Simulation summary

crystal & symmetry & system & functional & remark & result \\
\hline
Cs$_2$Pb$_2$Cl$_3$Br$_3$ & P$\bar{4}$m2 & biaxially strained by -1% in the (001) plane & DFT (PBEsol) & - & mean atomic volume 37.3 Å^3/atom \\
CoZnAsBr & R3m & +2.4% (0001) biaxial strain, out-of-plane dimension fixed & DFT (PBEsol) & - & density of states within about 0.2 eV of the Fermi energy 0.419 states/eV per atom; average v$_F$ 3.688 10⁵ m/s; E(ε) − E(0) 7.222 meV atom⁻¹; mean in-plane stress σ$_∥$ (positive = tensile) 2.493 GPa \\
MgZn$_3$O$_4$ & P3m1 & +2% [0001] uniaxial strain, lateral dimensions fixed & DFT (PBEsol) & - & average nearest-neighbor distance 1.985 Å; smallest first-neighbour distance of oxygen 1.973 Å; longest O–X distance (X = first-shell neighbor) 2.002 Å \\
TaNbO$_5$ & Pm & pressurized to 12 GPa & DFT-LDA & doubtful & lattice parameter b 3.556 Å; average nearest-neighbor distance 1.875 Å \\